Simulation summary

Crystal & Symmetry & Case & Functional & Remark & Result \\
\hline
KBaTa₂O₆ (potassium barium tantalum oxide) & #225 & neutral K self-interstitial, supercell size: 30 atoms & r2SCAN & - & largest shift of a host atom 1.085 Å \\
24R-silicon carbide & - & Si-site Re (site 6 of 8), Re doping level: 4.17% & AM05 & doubtful & net spin moment of the cell 1.001 μB \\
Zr3V3C & Fd-3m & Si substituting for C, 1 in 4 & r2SCAN & - & lattice constant a 12.38 Å; mean distance from the doped site to its 6 nearest neighbours 2.568 Å; change in volume per atom 4.158 % \\
KInO₂ (potassium indium oxide) & #166 & In-site Al, on 1 of 7 sublattice sites & PBEsol & - & substitution energy -2.7 eV \\
intermetallic SrZrPt₂(110) surface & #123 & film 12.0 angstroms in thickness & PBEsol & - & surface energy 1.0 J/m2 \\
Ca₂Cu₄GaSi₃ (calcium copper gallium silicide) & #115 & neutral vacancy on the Cu sublattice (site 3 of 3), supercell size: 30 atoms & HSE06 & - & density of states within about 0.4 eV of the Fermi level 0.325 states/eV per atom \\
lithium chloride(100) surface & #136 & film 13.1 angstroms in thickness & HSE06 & - & mean distance to the nearest neighbour 2.306 Å; distance between the film's outermost nuclei 10.62 Å; shortest distance between two atoms 2.233 Å \\
Sc₃AuO₆ (scandium gold oxide) & #2 & - & MACE-MPA-0 (machine-learned potential) & - & bulk modulus 136 GPa \\
Pd4MgAl3 & Im-3m & - & HSE06 & - & computed band gap 0.0 eV \\
Ga3BAs4 & P1 & neutral Ga vacancy (site 3 of 3), 32-atom cell, from the pure elements & r2SCAN & - & formation energy 3.1 eV \\
HgZnSe2 & Pna21 & (100) surface, 14.3 Å film & PBEsol & - & computed smallest direct gap 0.695 eV \\
Ta₂TeSe₂ & #6 & - & PBEsol & - & density 10.29 g/cm³; mean distance to the nearest neighbour 2.610 Å; lattice constant a 6.735 Å; lattice constant b 3.438 Å; lattice constant c 9.377 Å; β of the conventional cell 105.6 ° \\
Pt2Ni3 & R-3m & Au substituting for Pt, 12.5% Au & PBEsol+DMFT & - & largest lasting moment of a d shell in the paramagnet 0.500 μB; largest instantaneous moment of a d shell 1.065 μB \\
Al₂SiSe(110) surface & #122 & film 4.0 angstroms in thickness & HSE03 & - & ionization energy 5.5 eV \\
PuPt₂Si₂ (plutonium platinum silicide) & #67 & - & LDA & not the ground state & density of states within about 0.4 eV of the Fermi level 1.813 states/eV per atom; spin polarisation near the Fermi level 71.38 %; largest spin moment on one atom 4.898 μB \\
intermetallic CoCuSn₂ & #164 & - & LDA & doubtful: it includes the strain energy of another functional's geometry & formation energy 0.0 eV/atom \\
intermetallic Rh₄Cu & #166 & - & PBEsol & - & volume 13 Å³/atom \\
Ta3B4 & Immm & Sr substituting for Ta (7-fold site), 1 in 15 & r2SCAN+rVV10 & doubtful: it includes the strain energy of another functional's geometry & substitution energy 5.6 eV \\
ordered Hg₀.₆Zn₀.₄Te & #22 & - & r2SCAN & - & lattice constant a 6.364 Å; lattice constant b 6.365 Å; lattice constant c 32.15 Å \\
TiMo₃Te₈ (titanium molybdenum telluride) & #187 & neutral vacancy on the Mo sublattice (site 2 of 2), 36-atom supercell, elemental reference states & mBEEF & doubtful: it includes the strain energy of another functional's geometry & formation energy 3.9 eV \\
Al₂B₃As₃Sb₂ & #44 & - & OFR2 & - & density of states within about 0.2 eV of the Fermi level 0.063 states/eV per atom \\
NaHF2 & Pnnm & neutral H vacancy, 32-atom cell, from the pure elements & LDA & doubtful: it includes the strain energy of another functional's geometry & formation energy 4.3 eV \\
MgTi4N5 & Immm & (010) surface, 6.3 Å film & r2SCAN+rVV10 & - & surface energy 1.6 J/m2 \\
TiVAs (titanium vanadium arsenide) & #129 & (101) face, film 9.5 angstroms in thickness & SOGGA & - & density of states within about 0.2 eV of the Fermi level 0.989 states/eV per atom \\